When a surface Ru atom (bonded to 6 Al and 4 Ru, and to Zr of the adsorbate; 0.2 Å below the adsorbate-free surface's top heavy atom) beside intact adsorbed ZrCl4 on clean RuAl(110) (adsorbed at a surface density of 1.00 × 10¹⁴ per cm²) is calculated with PBEsol ΔSCF on r²SCAN+rVV10 geometries (remark: its lab check passed, but had no case like this), the Ru 3d5/2 chemical shift referenced to the substrate's own Ru 3d5/2 line is 0.24 eV.